| Crystal | System | Method | Remark | l = 0 component of the spin population in the atom's PAW augmentation sphere [electrons] | l = 1 projected spin population in the atom's PAW augmentation sphere [electrons] |
|---|---|---|---|---|---|
| amorphous InGaZnO₄ cooled from the melt at 3 K/ps | O atom (neighbours Zn at 2.04 Å (which has 4 O), In at 2.15 Å (5 O), In at 2.18 Å (5 O), In at 2.18 Å (3 O); 2.98 Å from the defect) at an O vacancy holding one H (charge 0; as H on metal; the missing O was bonded to 3 In; nearest metals In at 2.1 Å, In at 2.1 Å, In at 2.2 Å, Zn at 2.9 Å and Ga at 3.5 Å) | DFT-r2SCAN | a learned potential made the glass; it may ionize in a larger cell; this form is never the stable one in HSE06 | 0.008 | 0.039 |